PtMoS4 (P-3m1, No. 164), -2% [0001] uniaxial strain
functional: GFN1-xTB (tight binding)
D(E) averaged from about 0.4 eV below to about 0.4 eV above EF: 0.402 states/eV per atom

W3MoSi8 (Cmmm), -0.5% biaxial strain in the (100) plane
functional: PBE
remark: doubtful: the average over energy may be far from the value at the Fermi level itself, and can even change the other way
D(E) averaged from about 0.4 eV below to about 0.4 eV above EF: 0.124 states/eV per atom

NiNbSi (P4_222, No. 93)
functional: PBEsol
D(E) averaged from about 0.4 eV below to about 0.4 eV above EF: 0.854 states/eV per atom

Al3Hf3C5 (P6_3/mmc, No. 194), biaxially strained by -2% in the (0001) plane
functional: optB88-vdW
D(E) averaged from about 0.4 eV below to about 0.4 eV above EF: 0.081 states/eV per atom

α-silver(II) fluoride, biaxially strained by +1% in the (001) plane
functional: optB88-vdW
remark: doubtful: the cell may not be fully relaxed
D(E) averaged from about 0.4 eV below to about 0.4 eV above EF: 0.578 states/eV per atom
strain-induced change in total energy: -0.766 meV/atom

ZnLiC12 (P6/mmm, No. 191)
functional: PBE+D4
D(E) averaged from about 0.4 eV below to about 0.4 eV above EF: 0.133 states/eV per atom

Pd3Ni4 (R3m), no spin
functional: SCAN
remark: doubtful
D(E) averaged from about 0.4 eV below to about 0.4 eV above EF: 1.793 states/eV per atom

GaLiHf (P-6m2, No. 187)
functional: AM05
D(E) averaged from about 0.4 eV below to about 0.4 eV above EF: 0.589 states/eV per atom

MoTi2NbS8 (P-6m2, No. 187), +1.6% [11-20] uniaxial strain
functional: GFN1-xTB (tight binding)
D(E) averaged from about 0.4 eV below to about 0.4 eV above EF: 0.630 states/eV per atom
strain-induced change in total energy: 1.573 meV/atom
applied uniaxial stress (σ > 0 for tension): 1.690 GPa

Ta4NiAl11 (C222)
functional: LDA
D(E) averaged from about 0.4 eV below to about 0.4 eV above EF: 0.380 states/eV per atom

Nb2ZrHf3N6 (P3m1, No. 156), -3% (0001) biaxial strain, out-of-plane dimension fixed
functional: PBE
D(E) averaged from about 0.4 eV below to about 0.4 eV above EF: 0.312 states/eV per atom
strain-induced change in total energy: 44.30 meV/atom
average in-plane stress (tensile positive): -21.28 GPa

MoSe2 (molybdenum diselenide) (Pa-3, No. 205), under 1.5 GPa pressure
functional: LDA
D(E) averaged from about 0.4 eV below to about 0.4 eV above EF: 0.806 states/eV per atom
degree of spin polarisation around EF: -7.29 %
highest spin magnetic moment among all atomic sites: 1.725 Bohr magnetons

Cu2La2BaO6 (I4/mmm, No. 139)
functional: PBEsol
D(E) averaged from about 0.4 eV below to about 0.4 eV above EF: 0.180 states/eV per atom

VLiH4 (I4_1md, No. 109)
functional: revPBE
remark: not the ground state
D(E) averaged from about 0.4 eV below to about 0.4 eV above EF: 0.338 states/eV per atom
degree of spin polarisation around EF: 96.76 %
highest spin magnetic moment among all atomic sites: 1.719 Bohr magnetons

Nb5ZrCN5 (P3m1, No. 156), +2% [11-20] uniaxial strain
functional: PBEsol
D(E) averaged from about 0.4 eV below to about 0.4 eV above EF: 0.294 states/eV per atom
strain-induced change in total energy: 6.103 meV/atom
applied uniaxial stress (σ > 0 for tension): 9.464 GPa

HfNiSi2 (Pmm2), at 5 GPa
functional: PBE
D(E) averaged from about 0.4 eV below to about 0.4 eV above EF: 0.396 states/eV per atom